Calculated properties

rhombohedral B2NP(11-20) (R3m), thickness t = 8.7 Å by DFT-PBE → electron affinity (EA) 4.58 eV